Calculated properties

the second transition state in the aqueous cleavage of the Si-O bond of SiF3-OSi(OH)F2 (a cluster model of SiO2) by OH⁻, 3 further explicit waters, etchant at 1 mol/L, associative path; at this point: 3 H transfers / B3LYP-D4/C-PCM / Si-O distance (bond to the leaving group) 1.656 Å / magnitude of the imaginary frequency 553 cm-1
the second transition state in the aqueous cleavage of the Si-O bond of Si(OH)3-OGe(OH)3 (a cluster model of SiGe's oxide) by acid hydrolysis with H3O⁺, 3 further explicit waters, etchant at 1 mol/L, associative path; at this point: H transfer / B3LYP-D4/C-PCM / Si-O distance (bond to the leaving group) 1.925 Å / magnitude of the imaginary frequency 494 cm-1
third transition state in the aqueous cleavage of the Si-O bond of Si(OH)3-OAs(OH)2 (a cluster model of arsenic-doped oxide) by H3PO4, 3 further explicit waters, etchant at 1 mol/L, associative path; at this point: Si-O breaks / B3LYP-D4/C-PCM / Si-O distance (bond to the leaving group) 2.223 Å / magnitude of the imaginary frequency 132 cm-1
second transition state in the aqueous cleavage of the Si-O bond of Si-OH at a corner of the cube Si8O12, whose other corners bear H (a cluster model of SiO2) by HF2⁻, 3 further explicit waters, etchant at 1 mol/L, associative path; at this point: Si-O breaks / B3LYP-D4/C-PCM / Si-O distance (bond to the leaving group) 2.319 Å / magnitude of the imaginary frequency 153 cm-1
the second transition state in the aqueous cleavage of the Si-O bond of Si(OH)3-OZr(OH)3 (a cluster model of a silicate of Zr) by HF with H3O⁺, 3 further explicit waters, etchant at 1 mol/L, its parts already together, associative path; at this point: 3 H transfers / B3LYP-D4/C-PCM / Si-O distance (bond to the leaving group) 1.734 Å / magnitude of the imaginary frequency 529 cm-1
TS2 of the aqueous SiF$_3$-OSiH$_3$ + H$_3$PO$_4$ + H$_3$O⁺ reaction (Si–O cleavage, cluster model of SiO$_2$), 3 further explicit waters, etchant at 1 mol/L, its parts already together, associative path; at this point: H transfer / B3LYP-D4/C-PCM / Si-O distance (bond to the leaving group) 1.787 Å / magnitude of the imaginary frequency 509 cm-1
transition state of the first step in aqueous-phase Si-O cleavage of the SiO$_2$ model compound Si(OH)$_3$-OSiH$_3$ by F⁻, 2 further explicit waters, etchant at 1 mol/L, associative path; at this point: Si-F forms / B3LYP-D4/C-PCM / Si-O distance (bond to the leaving group) 1.685 Å / magnitude of the imaginary frequency 145 cm-1 / Si-F distance (forming bond) 2.118 Å / angle between the forming bond and the bond to the leaving group 177 degrees
second intermediate in the aqueous cleavage of the Si-O bond of Si(CH2SiH3)(OH)2-OSiH3 (a cluster model of a low-k film or a silane's monolayer) by H3PO4, 3 further explicit waters, etchant at 1 mol/L, associative path; at this point: adduct / B3LYP-D4/C-PCM / Si-O distance (bond to the leaving group) 1.731 Å
third transition state in the aqueous cleavage of the Si-O bond of Si(OH)3-OAs(OH)2 (a cluster model of arsenic-doped oxide) by HF2⁻, 3 further explicit waters, etchant at 1 mol/L, associative path; at this point: Si-O breaks / B3LYP-D4/C-PCM / Si-O distance (bond to the leaving group) 2.248 Å / magnitude of the imaginary frequency 134 cm-1
an intermediate of the gas-phase reaction Si(OCH3)3(CH2CH2CH3) + cyclo[OSiH2OSiH2OSiH2] → Si(OCH3)2(CH2CH2CH3)(OSiH2OSiH2OSiH2OCH3), singlet, with both the old and the new bonds; second reactant: a molecular model of a siloxane ring of three Si; surface modeled: silica / ωB97X-D3(BJ) / Si-O distance (shorter bond that the reaction breaks) 1.77 Å / Si-O Mayer bond order (shorter bond that the reaction breaks) 0.74 / Si-O distance (longer bond that the reaction breaks) 1.78 Å / Si-O Mayer bond order (longer bond that the reaction breaks) 0.79 / Si-O distance (shorter bond that the reaction forms) 1.77 Å / Si-O Mayer bond order (shorter bond that the reaction forms) 0.76
first transition state in the aqueous cleavage of the Si-O bond of SiF3-OSi(OH)3 (a cluster model of SiO2) by HF with H3PO4, 3 further explicit waters, etchant at 1 mol/L, its parts already together, associative path; at this point: Si-F forms and H transfer / B3LYP-D4/C-PCM / Si-O distance (bond to the leaving group) 1.588 Å / magnitude of the imaginary frequency 67 cm-1 / Si-F distance (forming bond) 2.359 Å / angle between the forming bond and the bond to the leaving group 81 degrees
first intermediate in the aqueous cleavage of the Si-O bond of Si(OSiH3)2F-OSiH3 (a cluster model of SiO2) by HF with H3PO4, 3 further explicit waters, etchant at 1 mol/L, its parts already together, associative path; at this point: adduct / B3LYP-D4/C-PCM / Si-O distance (bond to the leaving group) 1.665 Å
first transition state in the aqueous cleavage of the Si-O bond of Si(OPO(OH)2)(OSiH3)2-OSiH3 (a cluster model of SiO2) by HF, 3 further explicit waters, etchant at 1 mol/L, associative path; at this point: Si-F forms and H transfer / B3LYP-D4/C-PCM / Si-O distance (bond to the leaving group) 1.691 Å / magnitude of the imaginary frequency 166 cm-1 / Si-F distance (forming bond) 2.091 Å / angle between the forming bond and the bond to the leaving group 179 degrees
the fifth transition state in the aqueous cleavage of the Si-O bond of SiF3-OAs(OH)2 (a cluster model of arsenic-doped oxide) by HF2⁻, 3 further explicit waters, etchant at 1 mol/L, associative path; at this point: 3 H transfers / B3LYP-D4/C-PCM / Si-O distance (bond to the leaving group) 1.789 Å / magnitude of the imaginary frequency 503 cm-1
fifth transition state in the aqueous cleavage of the Si-O bond of Si(NHSiH3)2(OH)-OSiH3 (a cluster model of silicon oxynitride) by H3PO4, 3 further explicit waters, etchant at 1 mol/L, associative path; at this point: Si-O breaks and H transfer / B3LYP-D4/C-PCM / Si-O distance (bond to the leaving group) 2.622 Å / magnitude of the imaginary frequency 88 cm-1
first intermediate in the aqueous cleavage of the Si-O bond of Si(OH)3-OAl(OH)2(H2O) (a cluster model of a silicate of Al) by water, 3 further explicit waters, in pure water, associative path; at this point: adduct / B3LYP-D4/C-PCM / Si-O distance (bond to the leaving group) 1.786 Å